Calculations on Al<sub>Co</sub> in chi-WCo<sub>3</sub> (1/18 substitution) with BEEF-vdW yield a near-Fermi-level density of states (DOS, window half-width ≈ 0.4 eV) of 0.863 states/eV per atom, a near-E<sub>F</sub> spin polarization of -1.87 %, a net μ<sub>spin</sub> per cell of 2.321 Bohr magnetons and a largest local magnetic moment (spin contribution) of 0.319 Bohr magnetons.

Calculations on Si<sub>C</sub> in Co<sub>3</sub>GaC (Pm-3m, no. 221) (1/7 substitution) with HSEsol yield a near-Fermi-level density of states (DOS, window half-width ≈ 0.4 eV) of 0.338 states/eV per atom.